C7H3IN4 [P2_1] by DFT (LDA) -> hole mass (harmonic mean over directions) 2.265 m_e